non-crystalline In–Ga–Zn oxide with [In]:[Ga]:[Zn] = 1:1:2, Ga atom (bonded to 4 O; 3.24 Å from the defect) at an O vacancy holding two H (charge 0; as two H on metals; the missing O was bonded to 1 Ga and 2 Zn; nearest metals Ga at 1.9 Å, Zn at 1.9 Å, Zn at 2.1 Å, Zn at 3.1 Å and Ga at 3.3 Å); r2SCAN (remark: not checked against measurements; a learned potential made the glass; with the core hole its sign may differ); initial-state ΔBE(Ga 1s) vs. the Ga mean in the defect-free film 0.04 eV; initial-state gallium 1s core-electron binding energy minus that of the same atom without the defect 0.04 eV
beta-Ga2O3, S substituting for O, charge +4, on the O site with 3 Ga at 1.84 to 1.94 Å, atom: S with 2 O at 1.58 to 1.59 Å and 2 Ga at 2.39 to 2.40 Å, part of the defect; r²SCAN ΔSCF (remark: such values missed their lab check, which had only other elements; metastable, as the same atoms form a lower defect); S 2p BE shift referenced to the sulfur-on-oxygen defect with charge 0 6.17 eV; initial-state component of the S 2p XPS chemical shift, referenced to sulfur substituting for oxygen in the 0 charge state 5.89 eV; core-hole screening contribution to the S 2p binding-energy shift with respect to substitutional S_O with charge 0 0.28 eV
2H-WS2, Si substituting for W; HSE06; (0/1-) acceptor level above the valence band 0.31 eV
a single Mn adatom on bare ZrN(100); r²SCAN+rVV10 (remark: the program warned about an electronic state); d_min(adatom–N) at the saddle point of the lowest-energy hopping path 2.89 angstrom; elevation above the unadsorbed surface's outermost atom at the activated state of the easiest hop 2.35 angstrom; net Bader charge at the saddle point of the lowest-energy hopping path -0.19 e; absolute Hirshfeld spin moment of the adatom at the saddle point of the easiest hop 4.63 μB
intermediate in the aqueous oxidation of the Si-H bond of Si(OSiH3)2(SiH3)-H (a cluster model of silicon's native oxide) by peracetic acid with HF, 3 further explicit waters, etchant at 1 mol/L, its parts already together, multistep oxidation; at this point: adduct; ωB97M-V/SMD//B3LYP-D4; WBI(Si–H_leaving) 0.83; IAO charge on the central Si atom 1.21 e; leaving-hydrogen IAO charge -0.20 e
Fe-substituted 2H-WS2 (P63/mmc, 4.17% of W replaced, N_Fe = 7.7×10²⁰ cm⁻³), bulk layered compound, periodically repeated neutral dopant, undoped r2SCAN+rVV10 lattice parameters, site symmetry -6m2, scalar-relativistic; LAK on r²SCAN+rVV10 geometries (remark: not checked against measurements; another form is close in energy, and other methods may prefer it); mag. moment/dopant 2 μB; Fe local moment 3.35 μB; magnetic moment on the ligands of Fe 0.40 μB
4H-SiC, H–S defect pair (H_i–S_C), at the k site of C, total magnetic moment 0 μ_B for q = +3 and 1 μ_B for q = +2; HISS (remark: a lower electronic state was found; it has rearranged away from the named sites; one charge is never the lowest (negative U); the pair isn't bound at some charges; one vibration describes it poorly; such values missed their lab check); dimensionless Huang–Rhys coupling constant S for the defect relaxing in charge state +3 from its charge +2 geometry 24; effective vibrational energy ħΩ of the charge +3 state along the +3/+2 configuration coordinate 129 meV; effective vibrational energy ħΩ of the charge +2 state along the +3/+2 configuration coordinate 86 meV
a single Ta adatom at a B step (with a triangular microfacet) of Rh(111); r²SCAN+rVV10 (remark: the adatom is metastable, as it's lower once it enters or rearranges the surface; the slab's magnetism may be an artefact); adatom energy at the step bottom relative to the terrace -1.007 eV
aqueous Si–O scission in a SiF3-OSi(OH)3 cluster used to model SiO2 (H2O as the attacking species, F⁻ as the assisting anion), explicit solvation by 3 further H2O, 1 mol dm⁻³ etchant, by an associative mechanism; ωB97M-V/C-PCM//B3LYP-D4 (remark: this method missed its lab check); G_rel of the reactant complex (RC) at 25 °C, with the infinitely separated reactants set to zero -2.6 kJ mol⁻¹; free energy of intermediate 1 (adduct) at 25 °C with respect to the separated reactants -31.0 kJ mol⁻¹; free energy of the second transition state (formation of the Si–O bond) relative to the isolated reactants at 25 °C -2.9 kJ mol⁻¹; Gibbs free energy of the second intermediate (adduct) relative to the separated reactants at 25 °C -11.7 kJ mol⁻¹; free energy of the third activated complex (H transfer) relative to the sum of the individual reactant free energies at 25 °C 13.6 kJ mol⁻¹; Gibbs free energy of the third intermediate (adduct) relative to the separated reactants at 25 °C 9.1 kJ mol⁻¹
ferroelectric LiNbO3 in R3c, Gd on Li's site; DD-RSH-CAM; E_ZPL (hole capture, initial charge +1) 5.10 eV; dFC (hole capture, initial charge state +1) 0.80 eV; average vibrational quantum for hole capture by a center of charge +1 84 meV; Huang–Rhys factor S (lower bound, hole capture, q = +1) 9.5; classical barrier for nonradiative hole capture in charge state +1 5.81 eV; luminescence peak if a centre of charge +1 captures a hole radiatively 4.30 eV
clean (110)-oriented InP surface, surface In atom (bonded to 2 P, and to O of the adsorbate; 0.6 Å below the adsorbate-free surface's top heavy atom) beside reacted RuO4 (split into O3Ru (on In and P) and O (on In and P)), surface concentration Γ = 0.68 nm⁻²; HSE06 ΔSCF on r²SCAN+rVV10 geometries (remark: its lab check passed, but had no case like this; its calibration, in a metal, may not carry over; other products may be lower); In 3d5/2 BE (vs. E_vac of the adsorbate-free surface, one-point calibration to experiment) 450.05 eV
Ni in Fm-3m, free-standing 0.87 nm diameter [110] nanowire, 14 atoms per repeat; PBEsol; largest atomic moment, m_max 0.71 μB; algebraically smallest magnetic moment on any atom (largest moment defined as positive) 0.68 μB; sum of local magnetic moments per 14-atom cell 9.68 μB
O-covered W(110) (2×1, 0.5 ML, threefold hollows), band of the rock of CH3 bonded to N (mixed with the antisymmetric N-C stretch of CH3 bonded to N; the 3rd highest in wavenumber of 3 such; 2 modes per cell) at the reacting site after the step SiMe3(NMe2) → SiMe3* + NMe2*, 1.1 nm² surface cell; PBEsol (remark: not checked against measurements; the product may have lower forms); IR intensity per cell with the field normal to the surface 0.1 km/mol
excess oxygen atom in a-TiSi, average over simulation cells, without tunneling correction; PBEsol + harmonic transition-state theory on rescaled r²SCAN geometries and vibrations (remark: not checked against measurements; a site's energy may be too low, if the glass itself settled; a most stable site has a host atom moved to another place, and a lower one may have been missed; for H in metallic glasses such barriers are mostly above the measured ones; a learned potential made the glass; may be off by several orders of magnitude); log₁₀(D/m² s⁻¹) at 25 °C -40.8; log₁₀(D/m² s⁻¹) at 100 °C -33.9; log₁₀(D/m² s⁻¹) at 400 °C -21.7
near-interface V_Ga, fully strained (pseudomorphic) Al0.25Ga0.75N on GaN(0001), 6.2 Å into the GaN from interface 1 (Ga-face (0001) GaN against Al0.25Ga0.75N), site bonded to 4 N; TASK (remark: one site in one model; one charge is only metastable; the defect moves or rebonds away from this site; the same calculation in HSE06 missed its lab check); ε(+4/+3) − E_VBM, GaN -0.24 eV
clean rutile SnO2(110) surface, ligand transfer O* + NbF5 → O-NbF4* + F*, which hands F to a top Sn atom (originally bonded to 5 O), 1.29 nm² supercell; rev-vdW-DF2//r²SCAN+rVV10 (remark: not checked against measurements; sensitive to the slab's thickness; the ligand ends on another atom); reaction energy from the separated reactants to the product -2.25 eV
Ti2AlC in P63/mmc, Ni diffusing by the vacancy mechanism, Al-site substitutional–vacancy pair, vacancy also on the Al site; optB86b-vdW on r²SCAN geometries (remark: the same calculation in r2SCAN missed its lab check; a lower path may be missing; diffusion in real samples may be far faster); Q with thermal equilibrium vacancies (relative to bulk Al) 3.66 eV
cubic diamond (C), H–vacancy defect pair (H_i–V_C), charge -2, Cs symmetry, local vibrational mode: the highest of 2, mainly a stretch of C-H; r2SCAN (remark: may depend on the cell's size and k-points; rough, as the stretch pulls hard on its neighbours); H→D isotope shift of the defect's harmonic vibrational frequency -730.2 cm⁻¹; harmonic H/D frequency ratio with the defect's H replaced by D 1.356; harmonic wavenumber shift on replacing ¹²C with ¹³C at a neighboring site 1.10 Å from the defect H atom -8.3 cm⁻¹
NbB2 in P6/mmm, F interstitial migration, rate-limiting transition state for 3D diffusion, F adjacent to 2 B; r2SCAN (remark: the real crystal is probably full of vacancies, unlike this ideal one); lower local-mode energy ħω_⊥ of fluorine transverse to the path (frozen host) 43 meV; ħω of F (stiffer of two modes perpendicular to the path, fixed host) 82 meV
MoP in P-6m2, freestanding 1.13 nm thick membrane with (11-20) surface orientation, made, 7-atomic-layer slab, ordered F adsorption on the top side at a coverage of 5.6 × 10¹⁴ atoms/cm², conduction along [1-100] at 300 K; RPBE on rescaled r²SCAN geometries (remark: not checked against measurements; functionals differ widely on its moments; for the clean film: very sensitive to the Fermi level); ballistic conductance normalized to the clean-film value in the same crystallographic direction 0.947
m-ZrO2, Sr–Nb defect pair (Sr_Zr–Nb_Zr), charge 0, spin 1/2, about C1 symmetry, nucleus: Sr with 7 O at 2.34 to 2.47 Å, part of the defect, 2.38 Å from the atom with the most spin; HSE06 (remark: this charge is never the stable one; the isotropic part lacks core polarization); principal HFCC A(⁸⁷Sr), smallest in magnitude -11.0 MHz; ⁸⁷Sr hyperfine principal value A2 (ordered by magnitude) -11.0 MHz; ⁸⁷Sr hyperfine principal component Azz (largest in magnitude) -26.1 MHz
Ga7AlAs8 in F-43m, K interstitial, ordered alloy; r2SCAN; nearest-neighbour distance dNN of K (neighbour: Ga), charge +1 2.70 angstrom
gaseous VO(CH3CH(CH3)O)Cl2; ωB97X-D3(BJ); net dipole moment 4.12 D
amorphous HfO2 surface at a coverage of 6.7 F atoms per nm², Si atom (bonded to 3 H and N; one of 3 alike) of intact adsorbed trisilylamine, surface concentration Γ = 0.84 nm⁻²; PBEsol ΔSCF on r²SCAN+rVV10 geometries (remark: its lab check passed, but had no case like this; one small patch, and a learned potential made the glass; the surface is metastable, as it has a lower form); Si 2p3/2 BE (vs. E_vac of the adsorbate-free surface, one-point calibration to experiment) 107.29 eV
bare wurtzite ZnO(10-10), reaction SiCl4 → SiCl3* + Cl* (dissociative adsorption), cell area 1.34 nm²; r²SCAN+rVV10 (remark: not checked against measurements); energy of adsorption of the unreacted species (exothermic taken as negative) -0.74 eV; reaction energy relative to the separated reactants -2.70 eV; reaction energy from infinitely separated reactants to the product, best site found -2.76 eV
TiSi2 in Cmcm, La diffusing by the vacancy mechanism, Si-site substitution plus Si vacancy, a < c < b cell convention; RPBE on r²SCAN geometries (remark: not checked against measurements); vacancy–solute binding energy, positive for attraction 2.37 eV
non-crystalline Ga-Zn oxide of metal composition Ga:Zn = 1:5, H atom (neighbours Zn at 1.69 Å (which has 3 O), Ga at 1.78 Å (4 O), Zn at 2.24 Å (4 O); nearest O at 2.51 and 2.60 Å) at interstitial H (charge -1; as H on metal; nearest metals Zn at 1.7 Å, Ga at 1.8 Å, Zn at 2.2 Å, Zn at 3.0 Å and Zn at 3.1 Å); HSE06 on r²SCAN geometries (remark: such values missed their lab check, which had only other elements; a learned potential made the glass; usually not the lowest form at this charge); C_Q (e²qQ/h) of ²H 0.061 MHz; EFG asymmetry parameter η 0.39
non-crystalline Ga-Zn oxide of metal composition Ga:Zn = 5:1, O atom (bonded to 3 Ga and 1 Zn; 3.23 Å from the defect) at interstitial H (charge +1; as a hydroxyl; nearest metals Ga at 2.3 Å, Ga at 2.8 Å, Ga at 2.9 Å, Zn at 2.9 Å and Ga at 3.1 Å); HSE06 on r²SCAN geometries (remark: such values missed their lab check; a learned potential made the glass); electric quadrupole coupling constant C_Q of the O-17 nucleus -2.45 MHz
hexagonal GaN, Zn–Cd defect pair (Zn_Ga–Cd_Ga), charge -1, spin 1/2, about C1 symmetry, nucleus: Cd with 4 N at 2.15 to 2.22 Å, part of the defect, 2.22 Å from the atom with the most spin; DD-PBE0 on HSE06 geometries (remark: the isotropic part lacks core polarization); ¹¹¹Cd isotropic hyperfine coupling constant 277 MHz; axial hyperfine parameter b of ¹¹¹Cd (defined by A∥ = a + 2b) -40.7 MHz
a-Si3N4 (NH2 areal density = 4.3 nm⁻², NH areal density = 4.3 nm⁻²), etch step (*N)Si(OH)3 + H2O(g) + H2O(g) → *NH + H2O(g) + Si(OH)4(g) (H2O breaking the last Si-N back bond, with a second H2O as the proton's relay; once the site has reacted with 2 H2O), scission of the 1.71 Å bond at the Si with starting bonds Si-O 1.63, 1.64, 1.64 Å and Si-N 1.71 Å, in-plane cell area 1.16 nm²; r²SCAN+rVV10 (remark: one patch of a glass that a learned potential made; one site of one small amorphous model; the surface is metastable, as it has a lower form); TS Hirshfeld charge (reacting Si atom) 0.51 e
(110) surface of CuCl, ligand transfer Cl* + Ga(CH3)3 → CH3* + GaCl(CH3)2, which hands CH3 to a top Cu atom (originally bonded to 3 Cl), 1.60 nm² supercell; RPBE//r²SCAN+rVV10 (remark: not checked against measurements; other bonds change too; the whole slab distorted, so it may not be the real surface); energy of reaction from the isolated reactants to the adsorbed products, without desorption 0.63 eV
COOH adsorbed on Ru(10-15) precovered with 1.8 (EtCp) per nm², 1.69 nm² cell; rev-vdW-DF2; adsorbate net charge from Bader charge analysis -0.49 e; work function change upon adsorption, ΔΦ 0.14 eV; highest unscaled harmonic adsorbate frequency ω_max 3516 cm⁻¹